{"formula": "B20 CoSi(001) / 4 atomic planes of bcc Ta(110) / B20 CoSi(001) junction", "case": "stacking sequence from the bottom, 5:12:5 surface-cell match, coherency strain at most 3.2%, relative azimuthal rotation of close-packed rows between neighbours 8° then 8°", "xc": "RPBE", "remark": "the same calculation in r2SCAN missed its lab check; an idealized interface", "work of adhesion (between the lower CoSi and the Ta) [J/m²]": 3.39}